Calculations on Magnéli phase tetratitanium heptoxide with BEEF-vdW (remark: in its own antiferromagnetic order) yield a net spin moment of 0.00 μB per atom. With PBE0, we obtain for Ti₂Na₂Sb₂O (I4/mmm) a net spin moment of 0.29 μB per atom. With optB88-vdW, we obtain for Mn3Al2Si3O12 (Ia-3d) (remark: in its own antiferromagnetic order) a net spin moment of 0.00 μB per atom. Calculations on Mn2O3 (Pbca) with BEEF-vdW (remark: in its own antiferromagnetic order) yield a net spin moment of 0.00 μB per atom. Calculations on lithium nickel phosphate (LiNiPO₄) (Pnma) with PBE+D3 (remark: D3 may have made this false; in its own antiferromagnetic order) yield a net spin moment of 0.00 μB per atom. Calculations on monoclinic MoO2 (P21/c) with r2SCAN+D4 yield a net spin moment of 0.00 μB per atom. With LAK, we obtain for iron(II) oxide (FeO) (Fm-3m) (remark: in its own antiferromagnetic order) a net spin moment of 0.00 μB per atom. Calculations on K3GdF6 (P21/c) with PBE0 yield a net spin moment of 0.70 μB per atom. Calculations on V₂CuS₄ (Fd-3m) with r2SCAN0 yield a net spin moment of 0.43 μB per atom. With revTPSS, we obtain for zirconium trichloride (ZrCl₃) (P6₃/mcm) (remark: it relaxed far from the starting structure) a net spin moment of 0.00 μB per atom. With MS2, we obtain for cubic Laves phase Cr₂Nb a net spin moment of 0.00 μB per atom. With BLYP, we obtain for titanium(III) oxychloride (TiOCl) (Pmmn) (remark: it relaxed far from the starting structure; in its own antiferromagnetic order) a net spin moment of 0.00 μB per atom. With rVV10, we obtain for Fe2VSn (Fm-3m) (remark: in its own antiferromagnetic order) a net spin moment of 0.00 μB per atom. With PBE0, we obtain for gamma-titanium aluminide (P4/mmm) (remark: in its own antiferromagnetic order) a net spin moment of 0.00 μB per atom. Calculations on WCeO₄Cl (Pc) with LDA yield a net spin moment of 0.11 μB per atom. Calculations on BaMn2P2 (I4/mmm) with vdW-DF2 (remark: in its own antiferromagnetic order) yield a net spin moment of 0.00 μB per atom. Calculations on GdMnO3 (Pnma) with vdW-DF-cx yield a net spin moment of 0.60 μB per atom. With PBE+D3, we obtain for lacunar spinel Nb₄GaS₈ a net spin moment of 0.00 μB per atom. Calculations on orthorhombic tungsten ditelluride with MS2 yield a net spin moment of 0.00 μB per atom. With AM05, we obtain for orthorhombic LaFeO3 (Pnma) a net spin moment of 0.59 μB per atom. When it is measured, the saturation moment per atom is 0.0088 μB (orthorhombic perovskite, single crystal, in a saturating field, weak ferromagnetic moment of canted antiferromagnet, bulk). With LDA, we obtain for LuNi2B2C (I4/mmm) a net spin moment of 0.00 μB per atom. With GGA-PBEsol, we obtain for L12 YPd3 (Pm-3m) a net spin moment of 0.00 μB per atom. Calculations on B2 CoHf with AM05 yield a net spin moment of 0.00 μB per atom. With OFR2, we obtain for full-Heusler MnRu₂Si (remark: in its own antiferromagnetic order) a net spin moment of 0.00 μB per atom. With MS2, we obtain for corundum-type Ti2O3 (R-3c) a net spin moment of 0.00 μB per atom. With r2SCAN+D4, we obtain for M-type hexaferrite BaFe₁₂O₁₉ a net spin moment of 0.62 μB per atom. Measurements on it find a saturation moment per atom of 0.625 μB (M-type hexaferrite, magnetoplumbite). Calculations on Heusler Ni2HfAl (Fm-3m) with MS2 yield a net spin moment of 0.00 μB per atom. With BEEF-vdW, we obtain for EuLi₂GeS₄ (I-42m) a net spin moment of 0.88 μB per atom. With GGA-PBE, we obtain for C14 Laves phase Fe₂Nb a net spin moment of 0.31 μB per atom. With revPBE, we obtain for perovskite OsNaO₃ (remark: in its own antiferromagnetic order) a net spin moment of 0.00 μB per atom. With GGA-PBE, we obtain for α-manganese sulfide (remark: in its own antiferromagnetic order) a net spin moment of 0.00 μB per atom. Calculations on cementite (Fe3C) (Pnma) with revPBE yield a net spin moment of 1.44 μB per atom. In experiments on it, the saturation moment per atom is 1.2 μB (cementite, 291 K, average per Fe atom at 18 C).